Computed values

Compound, Symmetry, Method, Result
C19H16BrP, "P21, #4", r2SCAN+rVV10 shifted to the HSE06 gap, onset of direct absorption at 1 per μm 3.43 eV; computed onset above band gap 0.07 eV; onset of direct absorption at 10 per μm 3.53 eV; direct absorption at 589 nm 0.00 per μm; efficiency of an ideal solar cell 0.5 μm thick by direct absorption 1.6 %
Ac2SnS5, "Pbam, #55", r2SCAN, volume 24.5 Å³/atom